First-principles data

1. La₂Ir₃CuGa₄ in P4̄m2: r²SCAN lanthanum 5d occupation number per atom 2.0, E_F-referenced center of mass of the occupied La 5d partial DOS -2.92 eV, lanthanum 4f occupation number per atom 0.2, E_F-referenced center of mass of the occupied La 4f partial DOS -1.94 eV, iridium 5d occupation number per atom 8.1, E_F-referenced center of mass of the occupied Ir 5d partial DOS -2.64 eV